## Fr₃LuP₂O₈ (P3̄m1, #164)
r2SCAN results
average QTAIM charge of Fr: 0.88 e
average QTAIM charge of Lu: 2.33 e
average QTAIM charge of P: 3.85 e
average QTAIM charge of O: -1.59 e

## Fe₃Y (R3̄m, #166)
r2SCAN results
average QTAIM charge of Y: 1.50 e
average QTAIM charge of Fe: -0.50 e

## Al₃Na₄Si₃O₁₂I (P4̄3n, #218)
r2SCAN results
average QTAIM charge of Na: 0.89 e
average QTAIM charge of Al: 2.58 e
average QTAIM charge of Si: 3.34 e
average QTAIM charge of O: -1.71 e
average QTAIM charge of I: -0.84 e

## Ga₁₀NiY₂ (I4/mmm, #139)
r2SCAN results
average QTAIM charge of Y: 1.66 e
average QTAIM charge of Ni: -0.58 e
average QTAIM charge of Ga: -0.27 e

## Ir₂ZrMg₂ (Cmmm, #65)
r2SCAN results
average QTAIM charge of Mg: 1.29 e
average QTAIM charge of Zr: 1.78 e
average QTAIM charge of Ir: -2.18 e

## Pt₃Cu₃Se₈ (R3̄m, #166)
r2SCAN results
average QTAIM charge of Cu: 0.45 e
average QTAIM charge of Pt: 0.20 e
average QTAIM charge of Se: -0.25 e

## Zn₁₀Cu₂Ca (Fmmm, #69)
r2SCAN results
average QTAIM charge of Ca: 1.35 e
average QTAIM charge of Cu: -0.28 e
average QTAIM charge of Zn: -0.08 e

## ZnSc₃C (Imma, #74)
r2SCAN results
average QTAIM charge of Sc: 1.53 e
average QTAIM charge of Zn: -2.19 e
average QTAIM charge of C: -2.40 e

## Sn₄Cu₃MgBa₂ (P4̄m2, #115)
r2SCAN results
average QTAIM charge of Ba: 1.23 e
average QTAIM charge of Mg: 1.47 e
average QTAIM charge of Cu: -0.39 e
average QTAIM charge of Sn: -0.69 e

## Fe₃AsN (I4/mcm, #140)
r2SCAN results
average QTAIM charge of Fe: 0.80 e
average QTAIM charge of As: -0.83 e
average QTAIM charge of N: -1.58 e

## IrTbGe (Pnma, #62)
r2SCAN results
average QTAIM charge of Tb: 1.59 e
average QTAIM charge of Ir: -1.38 e
average QTAIM charge of Ge: -0.21 e

## Ni15InAl4 (P4/mmm)
r2SCAN results
average QTAIM charge of Ni: -0.58 e
average QTAIM charge of In: 0.55 e
average QTAIM charge of Al: 2.03 e

## Mn₄Ti₅Zr (P4/mmm, #123)
r2SCAN results
average QTAIM charge of Zr: -0.08 e
average QTAIM charge of Ti: 0.99 e
average QTAIM charge of Mn: -1.22 e

## PuIr6Si4 (P-6m2)
r2SCAN results
average QTAIM charge of Pu: 1.60 e
average QTAIM charge of Ir: -1.05 e
average QTAIM charge of Si: 1.18 e

## C₁₅H₁₂AgF₃N₄O₃S (P1̄, #2)
r2SCAN+rVV10 results
average QTAIM charge of F: -0.68 e

## Np₂PaNa₃S₆ (C2/m, #12)
r2SCAN results
average QTAIM charge of Na: 0.87 e
average QTAIM charge of Pa: 2.10 e
average QTAIM charge of Np: 1.79 e
average QTAIM charge of S: -1.38 e

## PdSb₂O₄ (P4/ncc, #130)
r2SCAN results
average QTAIM charge of Pd: 0.90 e
average QTAIM charge of Sb: 1.93 e
average QTAIM charge of O: -1.19 e

## C₂H₆Cd₃I₆N₂O₂ (Pnnm, #58)
r2SCAN+rVV10 results
average QTAIM charge of Cd: 0.96 e
average QTAIM charge of C: 1.53 e
average QTAIM charge of O: -1.26 e
average QTAIM charge of N: -1.34 e
average QTAIM charge of H: 0.36 e
average QTAIM charge of I: -0.48 e

## AgYSrSe₃ (C2/m, #12)
r2SCAN+rVV10 results
average QTAIM charge of Ag: 0.26 e
average QTAIM charge of Sr: 1.52 e
average QTAIM charge of Y: 1.97 e
average QTAIM charge of Se: -1.25 e

## C₆H₈O₄ (P1, #1)
r2SCAN+rVV10 results
average QTAIM charge of C: 0.50 e
average QTAIM charge of H: 0.22 e
average QTAIM charge of O: -1.19 e

## C₁₅H₁₁CrNO₃ (P1̄, #2)
r2SCAN+rVV10 results
average QTAIM charge of N: -1.27 e
average QTAIM charge of H: 0.15 e
average QTAIM charge of Cr: 1.19 e
average QTAIM charge of C: 0.15 e
average QTAIM charge of O: -1.25 e

## Sc2Pt (Pnma)
r2SCAN results
average QTAIM charge of Sc: 1.50 e
average QTAIM charge of Pt: -3.00 e

## NaLiGa2Cl8 (I-4m2)
r2SCAN+rVV10 results
average QTAIM charge of Na: 0.90 e
average QTAIM charge of Li: 0.94 e
average QTAIM charge of Ga: 1.67 e
average QTAIM charge of Cl: -0.65 e

## Hf2PtP (P21/m)
r2SCAN results
average QTAIM charge of Hf: 1.74 e
average QTAIM charge of Pt: -2.00 e
average QTAIM charge of P: -1.47 e